Formula & Symmetry & System & Method & Remark & Result \\
\hline
lone tin adatom on suspended monolayer 1H-MoTe2 with a molybdenum monovacancy & - & - & rev-vdW-DF2 on r2SCAN+rVV10 geometries & the same calculation in r2SCAN+rVV10 missed its lab check & depth of the deepest binding site below the free-atom energy (positive if bound) 4.00 eV; saddle-point energy for permeation relative to the free atom -2.18 eV; energy change from an adatom on the pristine sheet to the most stable site -2.82 eV; relative energy of the pass-through transition state (zero: adatom on pristine sheet) -1.00 eV \\
Cu & Fm-3m & pair of substitutional nickel (replacing copper) and interstitial nitrogen atoms, 108-site supercell, pair separation 1.80 Å, 4 common host neighbors, N coordinated by 5 Cu & RPBE on rescaled r2SCAN geometries & not checked against measurements & binding energy (positive for attraction) 0.329 eV \\